First-principles data

## MgCs2H4 in I4/mmm, tetragonal
HSE06 results
theoretical band gap: 4.06 eV